freestanding (110)-oriented tetragonal Hf0.5Zr0.5O2 (P42/nmc) thin film with a thickness of 2 cation layers, indexed with a = 3.6 Å, b = 3.6 Å, c = 5.2 Å, Hf and Zr on alternating planes, each surface with 2 × (2 F in place of one O) per 26 Å² by one-shot HSE06 on r²SCAN+rVV10 orbitals and geometries (remark: not checked against measurements; the film left that phase as it relaxed, and what it became depends on the search; the k-mesh can miss a band edge) → ionisation energy (mean of both faces) 8.59 eV, electron affinity (mean of both faces) 2.62 eV, theoretical band gap (counting any surface states) 5.97 eV